* breakdown of Al(CH₃)₂Cl already adsorbed on Al/Ru-terminated RuAl(110) into Al(CH₃)Cl* and CH₃*: harmonic transition-state theory on RPBE//rev-vdW-DF2 (remark: it probably has a faster way to split) log₁₀ of the forward rate constant kf (s⁻¹) at 200 °C 11.5, log₁₀ of the forward rate constant kf (s⁻¹) at 300 °C 11.7, log₁₀ of the forward rate constant kf (s⁻¹) at 400 °C 11.8, log10 of the reverse rate constant in s⁻¹ at 300 °C, per site at unit coverages 9.8, base-10 logarithm of the reactive sticking coefficient at 300 °C -0.1
* cleavage of TiI₄* into TiI₃* + I* on an Al₃Ti(110) slab terminated by Al and pre-covered by 7.1 CH₃ per nm², in-plane cell area 1.4 nm²: optB88-vdW//rev-vdW-DF2 (remark: the same calculation in rev-vdW-DF2 missed its lab check on clean surfaces' barriers; the layer has a lower arrangement that the search missed; the layer rearranges into a lower form than its reference; the search may have missed a lower arrangement of the layer; the layer is metastable; it binds differently on the clean surface) ΔΔE_TS (covered − clean, each vs. gas phase) 4.12 eV
* atomic H adsorbed on Ru(0001) precovered with 1.3 cod per nm², 1.59 nm² cell, cod: 1,5-cyclooctadiene: RPBE//rev-vdW-DF2 (remark: the same calculation in rev-vdW-DF2 missed its lab check on clean surfaces) energy of formation from H₂(g) -0.46 eV
* vanadium in place of an tungsten atom in amorphous W₅₀Si₂₀N₃₀, site-averaged: DFT-r2SCAN (remark: a learned potential made the glass) V Bader charge 1.26 e, atoms-in-molecules (AIM) volume of V 9.6 Å3, m_V 0.2 μ_B, nearest-neighbour distance from V 1.94 angstrom
* Ga₂O₃ in the amorphous state, Ga atom (bonded to 4 O; 3.43 Å from the defect) at an O vacancy holding one H (charge -1; as H on metal; the missing O was bonded to 3 Ga; nearest metals Ga at 1.4 Å, Ga at 1.7 Å, Ga at 2.1 Å, Ga at 3.1 Å and Ga at 3.5 Å): DFT-r2SCAN (remark: not checked against measurements; a learned potential made the glass; metals trap two of the electrons; without the cell's charged background, about 0.2 eV higher per unit of positive charge; with the core hole its sign may differ) Ga 1s binding energy shift in the initial-state approximation, relative to the Ga mean in the pristine film -0.35 eV, defect-induced initial-state shift in the Ga 1s binding energy of the same atom -0.16 eV
* non-crystalline InGaZnO₄ formed by cooling at 3 kelvin per picosecond, In atom (bonded to 5 O at 2.08 to 2.23 Å), non-defective cell, melt-quench realization 6: DFT-r2SCAN (remark: such values missed their lab check, which had only other elements; a learned potential made the glass) ¹¹⁵In C_Q -248 MHz, quadrupole asymmetry parameter η 0.57
* amorphous InGaO_x (In/Ga = 1/1), Ga atom (bonded to 4 O; 3.70 Å from the defect) at an O vacancy (charge 0; the missing O was bonded to 3 Ga; nearest metals Ga at 1.4 Å, Ga at 1.9 Å, Ga at 2.3 Å, In at 3.4 Å and Ga at 3.7 Å): LAK on r²SCAN geometries (remark: such values missed their lab check; a learned potential made the glass) C_Q(⁷¹Ga) 13.5 MHz
* orthorhombic Sb₂Se₃, interstitial P (Pᵢ): r²SCAN+rVV10 dNN(P–Se) at q = +3 2.23 angstrom, dNN(P–Se) at q = -1 2.20 angstrom
* GaAs, Te-vacancy pair (Te_As–V_As), μ_tot(q = +2) = 0 μB, μ_tot(q = +1) = 1 μB: DFT-HSE06 (remark: one charge is never the lowest (negative U); one vibration describes it poorly; such values missed their lab check) electron–phonon coupling strength (Huang–Rhys factor) in charge state +2, from the geometry of charge state +1 39, effective mode energy in charge state +2, one-dimensional +2/+1 configuration coordinate 11 meV, electron–phonon coupling strength (Huang–Rhys factor) in charge state +1, from the geometry of charge state +2 41, effective mode energy in charge state +1, one-dimensional +2/+1 configuration coordinate 11 meV, PL band width W(0 K) for electron capture by the +2 state 0.12 eV, emission linewidth at 0 K for hole capture by the +1 charge state 0.14 eV
* bare Al(111), ordered monolayer of the alkyne C14H26 (R-C≡CH → RCC* + ½ H2, R = dodecyl), 4.84 molecules per nm², 1 per cell: rev-vdW-DF2 (remark: this kind of calculation missed its lab check) height of the monolayer's topmost atom above that of the uncoated surface, excluding hydrogen atoms 14.9 angstrom
* CH3CHOH adsorbed on Mo(110) precovered with 2.3 acac per nm², 1.75 nm² cell, acac: acetylacetonate: rev-vdW-DF2 (remark: this method missed its lab check on clean surfaces; the layer has a lower arrangement that the search missed) formation energy relative to CH₄(g), H₂O(g) and H₂(g) 1.40 eV
* Ta (space group Im-3m), interstitial N next to a vacancy of Ta: RPBE (remark: not checked against measurements) relative formation energy of N (most stable site = 0) 2.54 eV